Computed values

In-Ga-Zn oxide (amorphous, 2:1:1 metal atomic ratio), O atom (of a hydroxyl; neighbours Ga at 1.98 Å (which has 5 O), In at 2.32 Å (5 O), In at 2.34 Å (5 O); H at 0.986 Å; 0.99 Å from the defect) at interstitial H (charge +1; as a hydroxyl; nearest metals Ga at 2.4 Å, In at 2.7 Å, In at 2.8 Å, Ga at 2.9 Å and Zn at 3.0 Å), 1 eV broadening, energy scale calibrated to ZnO's measured peak / r2SCAN with half a core hole (remark: such values missed their lab check; a learned potential made the glass) / rising-edge energy at 0.25 Mb in the O K-edge absorption spectrum: 533.46 eV / center of gravity of the O K-edge absorption from 528 to 548 eV: 540.23 eV / oxygen K-edge absorption peak energy (1st of 4 peaks): 534.6 eV / energy of the 2nd of 4 peaks in the O K-edge XANES: 537.6 eV / O K-edge XAS peak energy E_peak (3rd of 4): 540.4 eV / O K-edge NEXAFS peak position (4th of 4): 546.2 eV